According to r2SCAN meta-GGA, RbAlSe2 [No. 166] has a hole mass (harmonic mean over directions) of 0.573 m_e.

At the WC level, Sc2SbAsSe6 [No. 6] shows a hole mass (harmonic mean over directions) of 0.434 m_e and an energy of mixing from ScAsSe3 and ScSbSe3 in the P21/m structure of 3.281 meV/atom.

According to vdW-DF-cx, YSbO4 [Cmmm] has a hole mass (harmonic mean over directions) of 1.954 m_e.

At the r2SCAN meta-GGA level, CsK2Na2H5 [C2/m] shows a hole mass (harmonic mean over directions) of 1.587 m_e, a highest zone-centre vibration of the computed cell of 801.9 cm⁻¹ and an energy of mixing from CsK4H5 and CsNa4H5 in the C2/m structure of 25.06 meV/atom.

At the DFT (PBEsol) level, scheelite lutetium niobate [No. 88] shows a hole mass (harmonic mean over directions) of 1.920 m_e.

At the DFT-LDA level, Tl2CaF4 [No. 139] shows a hole mass (harmonic mean over directions) of 1.633 m_e.

According to r2SCAN+SOC, Ag2TlBiI4Br2 [No. 1] has a hole mass (harmonic mean over directions) of 1.020 m_e.

According to r2SCAN meta-GGA, K2TlInO4 [No. 10] (remark: doubtful) has a hole mass (harmonic mean over directions) of 1.385 m_e.

According to TASK, Cd3BeS3Te [No. 160] (remark: doubtful) has a hole mass (harmonic mean over directions) of 0.601 m_e.

At the r2SCAN+rVV10 level, Ba3Hf2TiO9 [P-3m1] shows a hole mass (harmonic mean over directions) of 1.250 m_e.

At the DFT (PBEsol) level, BaMgTiSe4 [No. 125] shows a hole mass (harmonic mean over directions) of 1.110 m_e, a shear modulus (Hill average) of 11.17 GPa, a Young's modulus (Hill average) of 29.39 GPa, an elastic constant C11 of 49.24 GPa and an elastic constant C12 of 12.88 GPa.

According to r2SCAN meta-GGA, Cu2S3 [Fdd2] (remark: doubtful) has a hole mass (harmonic mean over directions) of 0.835 m_e.

At the r2SCAN meta-GGA level, Mg2ZnCd3Se2Te4 [No. 5] shows a hole mass (harmonic mean over directions) of 0.323 m_e, a highest zone-centre vibration of the computed cell of 271.8 cm⁻¹ and an energy of mixing from MgZn2SeTe2 and MgCd2SeTe2 in the Imm2 structure of 1.538 meV/atom.

According to TASK, LuAlSi2O7 [C2] (remark: doubtful) has a hole mass (harmonic mean over directions) of 3.025 m_e.

At the r2SCAN+rVV10 level, ZrTi3N4O2 [No. 8] shows a hole mass (harmonic mean over directions) of 0.361 m_e.

According to DFT (PBEsol), KRb2TeF [P4/mmm] has a hole mass (harmonic mean over directions) of 0.575 m_e, a shear modulus (Hill average) of 13.30 GPa, a Young's modulus (Hill average) of 32.94 GPa, an elastic constant C11 of 44.41 GPa and an elastic constant C12 of 7.59 GPa.